formula & symmetry & system & theory & remark & result \\
\hline
tetragonal ordered W0.25Mo0.75 & P4/mmm & +1.5% biaxial strain in the (001) plane, other dimensions held & PBEsol & doubtful & ΔE vs. the undeformed cell 13.76 meV/atom \\
trigonal CoNiCu2 & P3m1 & -3% biaxial strain in the (0001) plane, other dimensions held & PET-OMat-S (machine-learned potential) & - & ΔE vs. the undeformed cell 29.25 meV/atom; average in-plane normal stress (+ tensile, − compressive) -15.00 GPa \\
wurtzite InSb & P63mc & +0.75% shear strain between [0001] and [11-20] & PET-OMat-S (machine-learned potential) & - & ΔE vs. the undeformed cell 0.087 meV/atom; shear stress 0.110 GPa \\
orthorhombic Ti2N2O & Cmc21 & -1% uniaxial strain along [001] & SevenNet-0 (machine-learned potential) & - & ΔE vs. the undeformed cell 0.292 meV/atom; applied uniaxial stress (σ > 0 for tension) -0.565 GPa \\
pyrochlore cadmium pyroantimonate & - & +2% uniaxial strain along [001] & PET-OMAD-S (machine-learned potential) & - & ΔE vs. the undeformed cell 2.955 meV/atom; applied uniaxial stress (σ > 0 for tension) 3.864 GPa \\
rhombohedral ordered Zn0.5Hg0.5Te & R3m & -2% biaxial strain in the (0001) plane & PBE & - & ΔE vs. the undeformed cell 6.771 meV/atom; average in-plane normal stress (+ tensile, − compressive) -1.544 GPa \\
monoclinic tin(IV) oxide & C2 & +2% biaxial strain in the (001) plane, other dimensions held & rigid-ion Morse (force field) & - & ΔE vs. the undeformed cell 6.639 meV/atom; average in-plane normal stress (+ tensile, − compressive) 1.653 GPa \\
orthorhombic Hg4GaVO8 & F222 & +1.8% shear strain between [001] and [010] & PBE+D3(BJ) & - & ΔE vs. the undeformed cell 0.088 meV/atom; shear stress 0.100 GPa \\
Ruddlesden-Popper Sr2ZrO4 & I4/mmm & +1.6% biaxial strain in the (001) plane & rigid-ion Morse (force field) & - & ΔE vs. the undeformed cell 7.374 meV/atom; average in-plane normal stress (+ tensile, − compressive) 4.478 GPa \\
trigonal In2NP & P3m1 & +1.5% shear strain between [11-20] and [0001] & PET-OMAD-S (machine-learned potential) & - & ΔE vs. the undeformed cell 0.395 meV/atom; shear stress 0.409 GPa \\
monoclinic Ti3SiO8 & C2/m & +1% biaxial strain in the (001) plane & PET-OMat-S+D3(BJ) (machine-learned potential) & - & ΔE vs. the undeformed cell 2.048 meV/atom; average in-plane normal stress (+ tensile, − compressive) 3.335 GPa \\
vacancy-ordered double perovskite cesium hexachlorotellurate(IV) & - & +1% biaxial strain in the (001) plane & PET-MAD-S 1.6+D3(BJ) (machine-learned potential) & - & ΔE vs. the undeformed cell 0.288 meV/atom; average in-plane normal stress (+ tensile, − compressive) 0.164 GPa \\
tetrataenite (NiFe) & - & +1% biaxial strain in the (110) plane & PET-OMat-S (machine-learned potential) & - & ΔE vs. the undeformed cell 1.339 meV/atom; average in-plane normal stress (+ tensile, − compressive) 1.860 GPa \\
FePtCo6 & P4/mmm & +3.6% shear strain between [001] and [100] & EAM (force field) & - & ΔE vs. the undeformed cell 4.646 meV/atom; shear stress 3.619 GPa \\
ordered MoS0.5Se1.5 & - & isolated sheet, +0.8% uniaxial strain along a shortest lattice vector & PET-OMat-S (machine-learned potential) & - & ΔE vs. the undeformed cell 0.592 meV/atom; uniaxial stress (tension positive) 0.758 N/m \\
B1 silver monochloride & - & +0.8% uniaxial strain along [001] & GFN1-xTB (tight binding) & - & ΔE vs. the undeformed cell 0.339 meV/atom; applied uniaxial stress (σ > 0 for tension) 0.625 GPa \\
monoclinic CaMgZn4As4 & P2/m & +2.25% shear strain between [100] and [010] & PBE & - & ΔE vs. the undeformed cell 0.620 meV/atom; shear stress 0.426 GPa \\
hexagonal FeBC & P63mc & +1% biaxial strain in the (11-20) plane & PET-OMat-S (machine-learned potential) & - & ΔE vs. the undeformed cell 1.886 meV/atom; average in-plane normal stress (+ tensile, − compressive) 3.974 GPa \\
monoclinic Hf2Zr4C3N3 & C2/m & -2.4% biaxial strain in the (100) plane & PET-OMAD-S (machine-learned potential) & - & ΔE vs. the undeformed cell 22.44 meV/atom; average in-plane normal stress (+ tensile, − compressive) -12.89 GPa \\
rhombohedral Sc4IrCuAl2 & R-3m & -0.5% biaxial strain in the (0001) plane & SevenNet-0 (machine-learned potential) & - & ΔE vs. the undeformed cell 0.372 meV/atom; average in-plane normal stress (+ tensile, − compressive) -0.653 GPa \\
α-quartz SiO2 & P3221 & +1% biaxial strain in the (0001) plane, other dimensions held & non-SCC DFTB (tight binding) & - & ΔE vs. the undeformed cell 0.572 meV/atom; average in-plane normal stress (+ tensile, − compressive) 0.733 GPa \\
orthorhombic lithium metaniobate & Pna21 & +2.4% biaxial strain in the (001) plane & MACE-MPA-0+D3(BJ) (machine-learned potential) & - & ΔE vs. the undeformed cell 7.804 meV/atom; average in-plane normal stress (+ tensile, − compressive) 4.765 GPa \\
indium mononitride & - & -4.5% biaxial strain in the (10-10) plane & r2SCAN & - & ΔE vs. the undeformed cell 45.92 meV/atom; average in-plane normal stress (+ tensile, − compressive) -10.27 GPa \\
Bi3SbTe6 & R3m & -3% biaxial strain in the (0001) plane & PET-MAD-S 1.6+D3(BJ) (machine-learned potential) & - & ΔE vs. the undeformed cell 11.46 meV/atom; average in-plane normal stress (+ tensile, − compressive) -1.889 GPa \\
Fe2Mo & P63/mmc & +1% uniaxial strain along [11-20] & EAM (force field) & - & ΔE vs. the undeformed cell 1.004 meV/atom; applied uniaxial stress (σ > 0 for tension) 2.448 GPa \\
monoclinic CoAsP & P21 & -2.4% biaxial strain in the (001) plane & PBE & - & ΔE vs. the undeformed cell 18.88 meV/atom \\
rhombohedral PtCu4 & R-3m & +1.5% biaxial strain in the (0001) plane & SevenNet-l3i5 (machine-learned potential) & - & ΔE vs. the undeformed cell 5.583 meV/atom; average in-plane normal stress (+ tensile, − compressive) 4.447 GPa \\
Hf2TiNbN4 & R3m & -2% biaxial strain in the (0001) plane & PET-OMAD-S (machine-learned potential) & - & ΔE vs. the undeformed cell 10.12 meV/atom; average in-plane normal stress (+ tensile, − compressive) -7.740 GPa \\
rhombohedral ordered CoGe0.25Si0.75 & R3 & +2% biaxial strain in the (10-10) plane & GFN1-xTB (tight binding) & - & ΔE vs. the undeformed cell 7.770 meV/atom; average in-plane normal stress (+ tensile, − compressive) 5.162 GPa \\
tetragonal GeSi5 & I-4m2 & -1.5% biaxial strain in the (110) plane, other dimensions held & Tersoff (force field) & - & ΔE vs. the undeformed cell 6.271 meV/atom; average in-plane normal stress (+ tensile, − compressive) -3.382 GPa \\
tetragonal copper monoxide & P42/mmc & +3% biaxial strain in the (001) plane, other dimensions held & MACE-MPA-0 (machine-learned potential) & - & ΔE vs. the undeformed cell 14.94 meV/atom; average in-plane normal stress (+ tensile, − compressive) 6.818 GPa \\
Nb2CN & R-3m & -0.75% biaxial strain in the (0001) plane & PBEsol & doubtful & ΔE vs. the undeformed cell 2.027 meV/atom \\